Relaxed structures from a DFT study of Hf(HI)(NH)I adsorbed on Hf/N-terminated HfN(100)

They can include metastable forms and reference structures, such as a clean host or a free molecule. Learned potentials proposed many of the starting structures, and made any amorphous part.

A slab (H2Hf41I2N41), relaxed in rev-vdW-DF2 with the first 40 atoms held:
86
Lattice="10.1277 0 0 0 10.1277 0 0 0 25" pbc="T T F"
N 0.01 0 6
Hf 5.074 0 6
N 3.048 1.013 6
Hf 8.112 1.013 6
Hf 1.023 2.026 6
N 6.087 2.026 6
Hf 4.061 3.038 6
N 9.125 3.038 6
N 2.035 4.051 6
Hf 7.099 4.051 6
Hf 0.01 5.064 6
N 5.074 5.064 6
Hf 3.048 6.077 6
N 8.112 6.077 6
N 1.023 7.089 6
Hf 6.087 7.089 6
N 4.061 8.102 6
Hf 9.125 8.102 6
Hf 2.035 9.115 6
N 7.099 9.115 6
Hf 0.01 0 8.265
N 5.074 0 8.265
Hf 3.048 1.013 8.265
N 8.112 1.013 8.265
N 1.023 2.026 8.265
Hf 6.087 2.026 8.265
N 4.061 3.038 8.265
Hf 9.125 3.038 8.265
Hf 2.035 4.051 8.265
N 7.099 4.051 8.265
N 0.01 5.064 8.265
Hf 5.074 5.064 8.265
N 3.048 6.077 8.265
Hf 8.112 6.077 8.265
Hf 1.023 7.089 8.265
N 6.087 7.089 8.265
Hf 4.061 8.102 8.265
N 9.125 8.102 8.265
N 2.035 9.115 8.265
Hf 7.099 9.115 8.265
Hf 8.124 1.03 10.521
Hf 1.016 2.045 10.513
Hf 4.053 3.047 10.517
Hf 7.134 4.066 10.52
Hf 3.034 6.101 10.518
Hf 6.077 7.089 10.52
Hf 9.14 8.069 10.521
Hf 2.047 9.083 10.52
Hf 5.06 10.099 10.504
N 3.047 1.008 10.57
N 6.085 2.022 10.57
N 9.133 3.044 10.563
N 2.035 4.061 10.585
N 5.074 5.063 10.578
N 8.109 6.08 10.556
N 1.029 7.091 10.579
N 4.062 8.1 10.552
N 7.104 9.119 10.571
N 0.015 10.119 10.573
Hf 0.01 5.072 10.659
Hf 0.005 0.016 12.709
Hf 3.054 1 12.709
Hf 6.081 2.027 12.705
Hf 5.082 5.063 12.722
N 3.087 6.073 12.749
Hf 7.102 9.122 12.711
N 5.082 0.007 12.799
N 8.093 0.979 12.8
N 1.047 2.001 12.771
Hf 9.112 2.972 12.814
Hf 2.102 4.006 12.796
N 7.088 4.034 12.791
Hf 8.046 6.091 12.807
N 6.056 7.104 12.767
N 9.122 8.128 12.781
N 2.037 9.136 12.812
N 4.077 3.031 12.85
N 0.005 5.081 12.9
Hf 1.052 7.149 12.932
Hf 4.092 8.107 12.919
H 4.083 8.136 14.826
Hf 0.067 5.133 15.005
N 1.14 6.758 15.047
H 1.838 7.301 15.565
I 9.281 2.476 15.81
I 7.629 6.234 15.755
